Calculated properties

Q: What does r2SCAN+U give for Mn₄Y₈Ba₅O₂₁ (space group No. 87)?
A: The density is 5.86 g/cm3 and the energy relative to competing phases is -1 meV per atom.

Q: What does r2SCAN give for ScRbO₂ (space group No. 194)?
A: The LTC in the direction of easiest heat flow at room temperature from the phonon Boltzmann equation at the r2SCAN level is 9.99 W/mK.

Task: estimate the r2SCAN+rVV10 result for In₂AgPSe₂ (space group No. 119).
Answer: density 5.42 g/cm3, energy relative to competing phases 16 meV per atom and cohesive energy per atom 3.34 eV/atom

Q: What does Boltzmann equation in the hybrid HSE06 give for B20 RuGe (temperature: 300)?
A: The direction-averaged lattice thermal conductivity κ_lat at room temperature from the HSE06 phonon BTE is 11.69 W/mK, the lattice thermal conductivity along the least conductive direction at room temperature (BTE, HSE06) is 11.69 W/mK, the ratio of maximum to minimum directional lattice thermal conductivity at room temperature from the Boltzmann transport equation with HSE06 is 1.00, the average phonon linewidth-to-frequency ratio at room temperature from the Boltzmann transport equation with HSE06 is 0.53 % and the relative coherence contribution to the lattice thermal conductivity at room temperature (BTE, HSE06) is 1.30 %.